Calculated properties

TM predicts that a (100)-oriented surface of YAu (Cmcm) (7.4 Å thick film) has a calculated band gap of 0.00 eV.